Compound & Space group & System & Functional & Remark & Result \\
\hline
RhCuAl2 & P4/mmm & - & PBEsol & without LO-TO splitting & top zone-centre optical mode 368 cm^-1 \\
W2SSe3 & P3m1 & uniaxially strained by +1.5% along [1-100] & r2SCAN+D3(BJ) & - & average lateral strain -0.265 % \\
Li2Sr2Mg2O5 & P-3m1 & - & HSE06@PBE & - & theoretical band gap 5.03 eV \\
CdSiBi2 & P3m1 & - & r2SCAN & doubtful & D(E) averaged from about 0.2 eV below to about 0.2 eV above EF 0.407 states/eV per atom \\